## monoclinic AgCdGaTe<sub>3</sub> (silver cadmium gallium telluride) in Cm, (010)-oriented surface, slab thickness = 8.9 Å
HSE06 results
mean nearest-neighbor separation: 2.652 Å
slab thickness between the outermost nuclei: 7.452 Å
minimum nearest-neighbour distance: 2.545 Å

## tetragonal intermetallic TaCu in P4/nmm, (100)-oriented surface, slab thickness = 11.1 Å
PBEsol results
electronic density of states near the Fermi level (within about 0.2 eV): 0.744 states/eV per atom

## Cu3Au-type VIr<sub>3</sub>, zirconium substitutional on vanadium (Zr<sub>V</sub>), Zr doping level: 25%
r2SCAN results
length of lattice vector a: 3.849 Å
avg. dopant–NN distance (12 neighbors): 2.780 Å
relative change in volume per atom: 3.129 %

## tetragonal AuCu<sub>2</sub>GeTe<sub>4</sub> in I-42m, neutral interstitial germanium (Ge<sub>i</sub>), 32-atom supercell, elemental reference states
LDA results
remark: doubtful: it includes the strain energy of another functional's geometry
E<sub>f</sub>: 0.21 eV

## orthorhombic intermetallic Sr<sub>5</sub>Sn<sub>3</sub> in Fmmm
r²SCANh results
theoretical E<sub>LUMO</sub> − E<sub>HOMO</sub>: 0.177 eV

## CaAg4P2 in P42/mnm, (001) surface, 8.2 Å film
v2-sregTM results
remark: doubtful
E<sub>vac</sub> − E<sub>F</sub>: 4.74 eV

## tetragonal hafnium(IV) silicate (HfSiO<sub>4</sub>) in I4<sub>1</sub>/amd, vanadium substitutional on hafnium, V doping level: 25%
HSE06 results
length of lattice vector a: 6.532 Å
c-axis length: 5.897 Å
avg. dopant–NN distance (8 neighbors): 2.115 Å
relative change in volume per atom: -2.811 %

## orthorhombic Zr<sub>4</sub>Pt<sub>2</sub>Pd<sub>2</sub>Al<sub>3</sub>Ga in Imm2
r2SCAN results
volume per atom: 17.2 A^3/atom